Calculated properties

compound  symmetry  system  theory  result
alpha-CaH₂  -  (010) surface plane, film thickness 7.1 Å  PBE  computed lowest direct band-gap energy E_dir 3.313 eV
NbHf₅CN₅  #156  Zr_{Hf} (site 4 of 5), 1 out of 15  SevenNet-l3i5 (machine-learned potential)  substitution energy 0.13 eV
AlGaIn₂O₆  #187  -  PBE0@PBE  computed width of the largest electronic gap close to EF 3.897 eV; computed E_gap (HOMO-LUMO) 3.897 eV
ZnCd₃Se₄  #156  As_{Se} (site 1 of 4), dopant: As, 6.25%  HSE06  computed width of the largest electronic gap close to EF 1.263 eV; computed E_gap (HOMO-LUMO) 0.000 eV